Computed values

crystal	symmetry	case	theory	remark	smallest-magnitude principal value of the ²⁷Al hyperfine tensor [MHz]	intermediate-magnitude principal component of A(²⁷Al) [MHz]	largest-magnitude principal component of A(²⁷Al) [MHz]
corundum (Al₂O₃)	-	nearest-neighbor Oᵢ–Hf_Al pair, charge 0, spin 1/2, about C1 symmetry, nucleus: Al with 7 O at 1.88 to 2.12 Å, 1.98 Å from the atom with the most spin	HSE06 hybrid DFT	this charge is never the stable one; the isotropic part lacks core polarization	-25.2	-26.0	-28.1
wurtzite AlN	P63mc	Mg on Al's site next to Zn on Al's site, charge 0, spin 1, about Cs symmetry, nucleus: Al with 4 N at 1.88 to 1.93 Å, 4.94 Å from the atom with the most spin	HSE06 hybrid DFT	the isotropic part lacks core polarization	-8.80	-10.8	-10.8